PET-MAD-S 1.6 (machine-learned potential) run on PdAuPb4 in I422, +1.2% biaxial strain in the (001) plane finished: volume = 25.2 Å³ per atom